DFT results

- SiO2(0001) (α-quartz, 9.7 F per nm²) after adsorbing 2.8 HF per nm², removal of one surface atom as SiF4(g), 1.44 nm² surface cell: RPBE//r²SCAN+rVV10 (remark: not checked against measurements; a rebuilt layer, which a real surface needn't reach; an upper bound) lowest removal energy found among the sites, with any ligands supplied by the surface 1.70 eV
- initially bare InP(110), after adsorbing 16.3 O per nm², removal of one surface atom as In(g), 1.47 nm² cell: r²SCAN+rVV10 (remark: not checked against measurements; a rebuilt layer, which a real surface needn't reach; an upper bound) lowest removal energy found among the sites, with any ligands supplied by the surface 7.22 eV
- slab of GaN(0001) passivated with NH2 on ¾ of its uppermost Ga atoms and NH3 on the remaining ¼, at an added HCl coverage of 1.0 per nm², removal of one surface atom as NH3(g), 1.05 nm² surface cell: rev-vdW-DF2//r²SCAN+rVV10 (remark: not checked against measurements; a rebuilt layer, which a real surface needn't reach; an upper bound; the polar slab has an unscreened field) lowest removal energy found among the sites, with any ligands supplied by the surface 1.02 eV
- initially bare Nb(110), after adsorbing 3.3 Br per nm², removal of one surface atom as Nb(g), 0.92 nm² cell: rev-vdW-DF2//r²SCAN+rVV10 (remark: not checked against measurements; an upper bound) lowest removal energy found among the sites, with any ligands supplied by the surface 8.43 eV
- initially clean Ge(100)-p(2×2) with buckled dimers after adsorption of 7.8 Cl atoms per nm², removal of one surface atom as GeCl4(g), 1.28 nm² surface cell: rev-vdW-DF2//r²SCAN+rVV10 (remark: not checked against measurements; a rebuilt layer, which a real surface needn't reach; an upper bound) lowest removal energy found among the sites, with any ligands supplied by the surface 1.60 eV
- 4.0 nm⁻² HF adsorbed on β-Si3N4(0001) with 6.0 nm⁻² NH2 and 6.0 nm⁻² NH, removal of one surface atom as SiF4(g), 1.50 nm² surface cell: RPBE//r²SCAN+rVV10 (remark: not checked against measurements; an upper bound) lowest removal energy found among the sites, with any ligands supplied by the surface 4.00 eV
- hydroxylated tetragonal SrTiO3(001) (SrO termination, reconstructed) with Sr-Sr bridging OH and lattice OH, after replacing 3.3 OH per nm² with F, removal of one surface atom as SrF2(g), 1.21 nm² surface cell: HSE06//r²SCAN+rVV10 (remark: not checked against measurements; an upper bound) lowest removal energy found among the sites, with any ligands supplied by the surface 3.99 eV
- initially bare 4H-SiC(11-20), after adsorbing 14.9 Cl per nm², removal of one surface atom as SiCl4(g), 1.07 nm² cell: HSE06//r²SCAN+rVV10 (remark: not checked against measurements; a rebuilt layer, which a real surface needn't reach; an upper bound) lowest removal energy found among the sites, with any ligands supplied by the surface -0.37 eV
- Br/Si(111), coverage 15.6 Br nm⁻², adsorbed on the clean 2×2 adatom/rest-atom reconstruction, removal of one surface atom as SiBr4(g), 1.53 nm² surface cell: rev-vdW-DF2//r²SCAN+rVV10 (remark: not checked against measurements; a rebuilt layer, which a real surface needn't reach; an upper bound) lowest removal energy found among the sites, with any ligands supplied by the surface 1.01 eV
- (110) face of W carrying half a monolayer of O adatoms in threefold hollows with 2×1 periodicity, following adsorptive uptake of 3.5 F per nm², removal of one surface atom as WO2F2(g), 1.13 nm² surface cell: RPBE//r²SCAN+rVV10 (remark: not checked against measurements; an upper bound) lowest removal energy found among the sites, with any ligands supplied by the surface 4.83 eV
- fluorinated MgO(111) with a bridging-F density of 13.1 nm⁻² and a HF coverage of 6.6 nm⁻², removal of one surface atom as MgF2(g), 0.92 nm² surface cell: HSE06//r²SCAN+rVV10 (remark: not checked against measurements; a rebuilt layer, which a real surface needn't reach; an upper bound) lowest removal energy found among the sites, with any ligands supplied by the surface 4.09 eV
- initially bare ZrN(100), after replacing 4.8 N per nm² by 3 Cl each, removal of one surface atom as ZrCl(g), 0.84 nm² cell: rev-vdW-DF2//r²SCAN+rVV10 (remark: not checked against measurements; a rebuilt layer, which a real surface needn't reach; an upper bound) lowest removal energy found among the sites, with any ligands supplied by the surface 6.70 eV
- initially bare Pd(111), after adsorbing 7.6 Br per nm², removal of one surface atom as PdBr2(g), 0.79 nm² cell: rev-vdW-DF2//r²SCAN+rVV10 (remark: not checked against measurements; a rebuilt layer, which a real surface needn't reach; an upper bound; its electronic state is in doubt; r2SCAN+rVV10's magnetism here may be an artefact) lowest removal energy found among the sites, with any ligands supplied by the surface 2.74 eV
- Ta(110) + 19.6 O/nm² (adsorbed on the bare surface), removal of one surface atom as Ta(g), 0.92 nm² surface cell: RPBE//r²SCAN+rVV10 (remark: not checked against measurements; a rebuilt layer, which a real surface needn't reach; an upper bound) lowest removal energy found among the sites, with any ligands supplied by the surface 7.26 eV
- diamond(111), with one H on each top C atom, after replacing 1.1 H per nm² by F, removal of one surface atom as CF(g), 0.88 nm² cell: r²SCAN+rVV10 (remark: not checked against measurements; an upper bound) lowest removal energy found among the sites, with any ligands supplied by the surface 9.94 eV
- hydroxylated α-Al2O3(1-102), with 4.1 terminal OH and 4.1 bridging OH per nm², after adsorbing 4.9 HCl per nm², removal of one surface atom as H2O(g), 1.22 nm² surface cell: r²SCAN+rVV10 (remark: not checked against measurements; an upper bound; the starting surface has a lower form) lowest removal energy found among the sites, with any ligands supplied by the surface 1.17 eV
- initially clean monoclinic WO3(001) with 5.5 HBr per nm² adsorbed, removal of one surface atom as H2O(g), 1.08 nm² surface cell: r²SCAN+rVV10 (remark: not checked against measurements; an upper bound) lowest removal energy found among the sites, with any ligands supplied by the surface 1.12 eV
- initially bare Co(0001), after adsorbing 14.3 Cl per nm², removal of one surface atom as CoCl3(g), 0.63 nm² cell: rev-vdW-DF2//r²SCAN+rVV10 (remark: not checked against measurements; a rebuilt layer, which a real surface needn't reach; an upper bound) lowest removal energy found among the sites, with any ligands supplied by the surface 1.08 eV
- fluorinated anatase TiO2 (101) surface bearing 5.2 terminal F/nm² and 5.2 bridging F/nm², after 0.9 O/nm² were each substituted by 2 F, removal of one surface atom as TiF4(g), 1.16 nm² surface cell: RPBE//r²SCAN+rVV10 (remark: not checked against measurements; a rebuilt layer, which a real surface needn't reach; an upper bound) lowest removal energy found among the sites, with any ligands supplied by the surface 0.31 eV
- F-covered GaAs(110) at a coverage of 13.3 F atoms/nm², starting from the clean surface, removal of one surface atom as AsF3(g), 1.35 nm² surface cell: r²SCAN+rVV10 (remark: not checked against measurements; a rebuilt layer, which a real surface needn't reach; an upper bound) lowest removal energy found among the sites, with any ligands supplied by the surface 4.04 eV
- Ir(100) + 10.2 O/nm² (adsorbed on the bare surface), removal of one surface atom as Ir(g), 1.18 nm² surface cell: RPBE//r²SCAN+rVV10 (remark: not checked against measurements; a rebuilt layer, which a real surface needn't reach; an upper bound) lowest removal energy found among the sites, with any ligands supplied by the surface 7.25 eV
- Au(111) + 6.9 F/nm² (adsorbed on the bare surface), removal of one surface atom as Au(g), 0.87 nm² surface cell: r²SCAN+rVV10 (remark: not checked against measurements; a rebuilt layer, which a real surface needn't reach; an upper bound) lowest removal energy found among the sites, with any ligands supplied by the surface 4.09 eV
- initially bare rutile GeO2(110), after adsorbing 3.7 HCl per nm², removal of one surface atom as GeCl4(g), 1.07 nm² cell: RPBE//r²SCAN+rVV10 (remark: not checked against measurements; an upper bound; sensitive to the slab's thickness) lowest removal energy found among the sites, with any ligands supplied by the surface 1.32 eV
- Al(100) + 9.4 Br/nm² (adsorbed on the bare surface), removal of one surface atom as AlBr(g), 1.27 nm² surface cell: r²SCAN+rVV10 (remark: not checked against measurements; a rebuilt layer, which a real surface needn't reach; an upper bound) lowest removal energy found among the sites, with any ligands supplied by the surface 2.33 eV
- 3/4-ML F-covered AlN(0001) (ML = one F per top Al) after uptake of 4.0 HF per nm², removal of one surface atom as NH3(g), 1.00 nm² surface cell: RPBE//r²SCAN+rVV10 (remark: not checked against measurements; a rebuilt layer, which a real surface needn't reach; an upper bound; the polar slab has an unscreened field) lowest removal energy found among the sites, with any ligands supplied by the surface 1.87 eV
- otherwise bare NiSi(010) slab (Pnma, with b the smallest lattice parameter) carrying 7.1 O adatoms per nm², removal of one surface atom as SiO(g), 1.13 nm² surface cell: r²SCAN+rVV10 (remark: not checked against measurements; a rebuilt layer, which a real surface needn't reach; an upper bound; the starting surface has a lower form) lowest removal energy found among the sites, with any ligands supplied by the surface 4.76 eV
- Cl-covered In0.5Ga0.5As(110) at a coverage of 12.3 Cl atoms/nm², starting from the clean surface, removal of one surface atom as AsCl3(g), 1.46 nm² surface cell: RPBE//r²SCAN+rVV10 (remark: not checked against measurements; a rebuilt layer, which a real surface needn't reach; an upper bound; the alloy is an ordered stand-in) lowest removal energy found among the sites, with any ligands supplied by the surface 1.29 eV
- initially bare NbN(100), after replacing 2.6 N per nm² by 3 Cl each, removal of one surface atom as NbCl5(g), 0.78 nm² cell: rev-vdW-DF2//r²SCAN+rVV10 (remark: not checked against measurements; an upper bound) lowest removal energy found among the sites, with any ligands supplied by the surface 5.62 eV
- rearranged form of bare C54-TiSi2(001), after adsorbing 7.7 Cl per nm², removal of one surface atom as TiCl4(g), 1.57 nm² cell: rev-vdW-DF2//r²SCAN+rVV10 (remark: not checked against measurements; a rebuilt layer, which a real surface needn't reach; an upper bound) lowest removal energy found among the sites, with any ligands supplied by the surface 1.62 eV
- amorphous Si2N2O surface carrying 1.7 NH2, 3.4 OH and 3.4 NH per nm², with 3.4 HCl per nm² adsorbed, removal of one surface atom as SiCl4(g), 1.18 nm² surface cell: HSE06//r²SCAN+rVV10 (remark: not checked against measurements; a rebuilt layer, which a real surface needn't reach; an upper bound; one patch of a glass that a learned potential made; the starting surface has a lower form) lowest removal energy found among the sites, with any ligands supplied by the surface 5.47 eV
- asymmetric-dimer Si0.5Ge0.5(100)-p(2×2) dosed from the pristine state to 8.2 adsorbed H per nm², removal of one surface atom as SiH2(g), 1.23 nm² surface cell: HSE06//r²SCAN+rVV10 (remark: not checked against measurements; a rebuilt layer, which a real surface needn't reach; an upper bound; one random arrangement of the alloy) lowest removal energy found among the sites, with any ligands supplied by the surface 4.66 eV
- Ru(10-10) + 4.4 S/nm² (adsorbed on the bare surface), removal of one surface atom as Ru(g), 0.92 nm² surface cell: rev-vdW-DF2//r²SCAN+rVV10 (remark: not checked against measurements; an upper bound; its electronic state is in doubt; r2SCAN+rVV10's magnetism here may be an artefact) lowest removal energy found among the sites, with any ligands supplied by the surface 7.93 eV